Simulation summary

Formula; Symmetry; System; Method; Result
Hg2AsI2; P-1; at 2 GPa; HSE06+D3(BJ); theoretical smallest direct gap 2.150 eV
Cs2RbTlCl4; I4/mmm; -1% uniaxial strain along [001]; r2SCAN0; "theoretical smallest direct gap 5.955 eV; energy relative to the unstrained cell 0.555 meV/atom; uniaxial stress, positive in tension -0.400 GPa"
La2Hf2O5Se2; I4/mmm; -; HSE06; theoretical smallest direct gap 2.812 eV
CdPb3Se3Te; R3m; -; HSE06; theoretical smallest direct gap 2.133 eV